Calculated properties

Compound  Symmetry  System  Method  Result
Nb2ZrN  P4/nmm  -  DFT (PBEsol)  density of electronic states g(E) within roughly 0.2 eV on either side of the Fermi level 0.740 states/eV per atom; isotropic shear modulus μ (Hill approximation) 72.18 GPa; E_VRH 193.8 GPa; elastic stiffness constant C11 294.1 GPa; elastic stiffness constant C12 161.5 GPa; elastic stiffness constant C13 149.2 GPa
Zr2Ge  P4/nmm  -  SCAN  density of electronic states g(E) within roughly 0.2 eV on either side of the Fermi level 0.641 states/eV per atom
CoIr2Zr  P4/mmm  -1.2% (100) biaxial strain  HISS+SOC  density of electronic states g(E) within roughly 0.2 eV on either side of the Fermi level 0.446 states/eV per atom; average electron speed at the Fermi level 5.688 10⁵ m/s; ΔE vs. the undeformed cell 5.399 meV atom⁻¹; ⟨σ_∥⟩ (tension positive) -4.931 GPa
GaZnCd4N2  P-6m2  -  hybrid DFT (HSE06)  density of electronic states g(E) within roughly 0.2 eV on either side of the Fermi level 0.242 states/eV per atom